Computed values

At the PET-MAD-S 1.6 (machine-learned potential) level, In<sub>2</sub>Ga<sub>3</sub>P<sub>4</sub>Sb (space group R3m) shows a VRH shear modulus G of 35.37 GPa, an isotropic Young's modulus in the Voigt–Reuss–Hill (VRH) scheme of 89.79 GPa, an elastic constant C<sub>11</sub> of 115.0 GPa, an elastic constant C<sub>12</sub> of 41.05 GPa, an elastic constant C<sub>13</sub> of 34.56 GPa and an elastic constant C<sub>33</sub> of 133.9 GPa.

According to EAM (force field), the Co-Au-Ni compound CoAu<sub>3</sub>Ni<sub>3</sub> (space group Imm2) has a VRH shear modulus G of 31.13 GPa, an isotropic Young's modulus in the Voigt–Reuss–Hill (VRH) scheme of 87.16 GPa, an isotropic Poisson ratio (VRH) of 0.400, a polycrystalline longitudinal sound velocity of 3.609 km s⁻¹, a polycrystalline shear wave velocity of 1.474 km s⁻¹ and a Debye temperature from elastic constants of 207.8 K.

According to PET-MAD-S 1.6 (machine-learned potential), the In-Mo-Ir compound InMoIr<sub>2</sub> (space group P4/mmm) has a VRH shear modulus G of 102.0 GPa, an isotropic Young's modulus in the Voigt–Reuss–Hill (VRH) scheme of 262.9 GPa, an elastic constant C<sub>11</sub> of 364.9 GPa, an elastic constant C<sub>12</sub> of 111.3 GPa, an elastic constant C<sub>13</sub> of 141.1 GPa and an elastic constant C<sub>33</sub> of 352.5 GPa.

According to MACE-MPA-0 (machine-learned potential), CoCu2AuIn2 (space group P-4m2) has a VRH shear modulus G of 20.60 GPa, an isotropic Young's modulus in the Voigt–Reuss–Hill (VRH) scheme of 57.41 GPa, an elastic constant C<sub>11</sub> of 105.4 GPa, an elastic constant C<sub>12</sub> of 79.26 GPa, an elastic constant C<sub>13</sub> of 71.41 GPa and an elastic constant C<sub>33</sub> of 162.4 GPa.